{"formula": "intermetallic FeCo2PtNi4", "sg": "Pmmm", "xc": "PET-OMat-S (machine-learned potential)", "formation energy per atom [eV/atom]": -0.06}
{"formula": "intermetallic VGa2", "sg": "P6222", "xc": "MACE-MPA-0 (machine-learned potential)", "formation energy per atom [eV/atom]": -0.13}